Simulation summary

[r2SCAN+rVV10] ZnO (wurtzite), stress-free: mass density = 5.772 g/cm³, ω_eff,⊥ of the polar phonons (⊥ c) = 405 cm^-1, effective polar-mode frequency along the c-axis = 384 cm^-1
[LC-ωPBE-D3(BJ)/SMD//B3LYP-D4 with no outer waters] aqueous equilibrium [Cu(SO4)(H2O)3]⁻ + SO4²⁻ ⇌ [Cu(SO4)2]³⁻ + 3 H2O, ligand, in any protonation state: sulfate (remark: the same calculation in ωB97M-V/SMD missed its lab check; the method's mean absolute error on like measurements is 8.8 log units): log stability constant (log₁₀ K) at 25 °C = 6.2
[r2SCAN + transition-state theory with r2SCAN vibrations] Si adatom on a C54 TiSi2(011) slab terminated by Si atoms, top atoms shifted to the lowest form found in the cut's own cell, with a the shortest axis and c the longest (remark: this method missed its lab check on pure metals' adatoms; its lowest form is Si vacancy plus 2 × Si adatom; a lower path may exist; this form of the face wouldn't be stable in equilibrium): decimal logarithm of the defect diffusivity in cm²/s for surface migration across [-100] at 300 °C = -11.9
[DFT-r2SCAN] cubic AlNi (No. 221), isolated [111] wire in vacuum, 1.49 nm in diameter,, 74 atoms per repeat, as Al37Ni37, 300 K, current along the wire, by projection on atomic spheres: ballistic conductance projected onto the under-coordinated atoms, normalised to the total = 47.0 %
[ωB97X-D3(BJ)] gas-phase reaction Al(CH3CH(CH3)O)(CH3)2 + Si(NH2)4 → Al(CH3CH(CH3)O)(CH3)(NH2) + Si(CH3)(NH2)3, second reactant: a molecular model of an amino group; surface modeled: silicon nitride (remark: the pair has a much lower bound form, so the molecule may stay on the site instead): change in entropy from reactants to products at 298 K and 1 bar = -1.7 J/(mol K), ΣZPE(products) − ΣZPE(reactants) = 0.3 kJ/mol
[DFT-r2SCAN] a-InGaZnO4 at a low density of 4.75 g/cm³, In atom (neighbours O at 2.02, 2.04, 2.10, 2.17 and 2.39 Å; nearest metal Zn at 2.95 Å; 4.6 Å from the defect) at interstitial H (charge 0; as H on metal; nearest metals In at 1.8 Å, Ga at 3.0 Å, Ga at 3.6 Å, Zn at 3.6 Å and Zn at 4.3 Å) (remark: a learned potential made the glass; the structure isn't a minimum in HSE06; this method's Ga and In couplings were 30 to 70% too small in two measured radicals; the isotropic part lacks core polarization; this form is never the stable one in HSE06): ¹¹⁵In isotropic hyperfine coupling constant = -83.1 MHz, ¹¹⁵In hyperfine coupling tensor principal component (smallest in magnitude) = -73.4 MHz, ¹¹⁵In HFCC (intermediate-magnitude principal component) = -87.4 MHz, ¹¹⁵In HFCC (largest-magnitude principal component) = -88.4 MHz
[r2SCAN-D4//rev-vdW-DF2] solid Cd(C11H22N2PSSe)2 (C11H22N2PSSe has SMILES CC(C)P(=S)(N=C([Se-])N1CCCC1)C(C)C), molecular crystal, space group P-1, 2 formula units per primitive cell, an ordered model of a disordered crystal (remark: the same calculation in rev-vdW-DF2 missed its lab check on differences between like compounds): vibrationless sublimation energy Δ_subE at 0 K = 206.9 kJ/mol, ΔH_sub(298 K) estimated as ΔE_static − 2RT = 202.0 kJ/mol, static sublimation energy (D4 dispersion term only) = 133.4 kJ/mol
[HSE06 (partly with r2SCAN force constants) + T-matrix and Boltzmann transport] cubic BAs (F-43m), Sb on B's site, neutral (remark: the same calculation in r2SCAN missed its lab check; rough, as it's largely extrapolated to long waves; rough, as its electronic state depends on the k-points; rough, as an atom is too loosely held to be harmonic; the force constants are rough): 300 K lattice thermal conductivity at a defect density of 1E21 cm-3 = 18.4 W/m·K
[r2SCAN on r2SCAN+rVV10 geometries] hydroxylated monoclinic HfO2(-111), with 2.3 terminal OH and 2.3 bridging OH per nm², surface Hf atom (bonded to 6 O, and to O of the adsorbate; 1.6 Å below the adsorbate-free surface's top heavy atom; one of 2 alike) beside the adsorbed product of the step O-Hf(OMe)3* + H2O → O-Hf(OH)(OMe)2* + MeOH (earlier: Hf(OMe)4 monomer binds at O-H and loses OMe as MeOH), coverage 0.76 per nm² (remark: the product may have lower forms): Hf Bader charge (ground state) = 2.67 e, Bader charge of Hf with the core hole (hole charge included) = 2.83 e
[transition-state theory on r2SCAN+rVV10] isolated Mo adatom on Cu(111) whose top layer contains In at a fraction of 1/4 (remark: not checked against measurements; functionals disagree on its spin; the added element's arrangement is assumed): hopping rate per path in the easiest direction at 25 °C = 36000 s⁻¹, hopping rate per path in the easiest direction at 100 °C = 1.3e+06 s⁻¹, hopping rate per path in the easiest direction at 250 °C = 7.5e+07 s⁻¹, hopping rate per path in the easiest direction at 400 °C = 7.2e+08 s⁻¹
[scalar-relativistic LDA] hydrogen–boron neutral-atom pair in isolation, lowest electronic state found, relative to the separate atoms (remark: not checked against measurements): two-body interaction energy at 0.6 Å separation = 10.90 eV, two-body interaction energy at 0.7 Å separation = 4.279 eV, two-body interaction energy at 0.8 Å separation = 0.424 eV, two-body interaction energy at 0.9 Å separation = -1.791 eV, two-body interaction energy at 1 Å separation = -3.013 eV
[PBEsol on r2SCAN geometries] AlN (P63mc), C on N's site at the inversion domain boundary of the type IDB* on (10-10), charge -1 (remark: not checked against measurements): ΔE_seg (site adjacent to the fault plane, nearest position, negative = segregation favored) = 0.061 eV, E_seg at the most stable site near the fault, negative for binding = -0.028 eV
[PBEsol + Boltzmann transport] (110) surface of body-centered cubic molybdenum with 8.0 carbon atoms per square nanometer randomly deposited and then annealed, mean of 2 samples, 112 Å² surface cell (remark: the same calculation in r2SCAN missed its lab check): diffuse scattering fraction 1 - p (0 for specular scattering) = 0.771, surface-scattering contribution to the resistivity–thickness product per surface, thick-film limit, averaged over current directions = 7.90 μΩ cm nm, surface-scattering contribution to the resistivity–thickness product per surface, thick-film limit, current along [001] = 9.00 μΩ cm nm, surface-scattering contribution to the resistivity–thickness product per surface, thick-film limit, current along [1-10] = 6.80 μΩ cm nm
[optB88-vdW//rev-vdW-DF2] CH2CHCH2* + O* → CH2CHCH* + OH* on Ni(111) (remark: the same calculation in rev-vdW-DF2 missed its lab check): barrier height from the separately adsorbed reactants = 1.28 eV
[DFT (LDA)] Ca-doped monoclinic ZrO2 (P21/c) with Ca on 3.12% of cation sites and charge-compensating vacancies on 1.56% of O sites, clamped to the polar phase's (001) plane at -1% biaxial strain, in its own lowest orientation, one quasi-random Zr31CaO63 cell (remark: not checked against measurements): energy relative to the polar o-phase (Pca2_1) film = -23.1 meV per formula unit
[ωB97M-V//ωB97X-D3(BJ)] the gas-phase dissociation Bi(NH2)⁻ → Bi⁻ + NH2 (remark: not checked against measurements): dissociation energy (T = 0 K) = 1.94 eV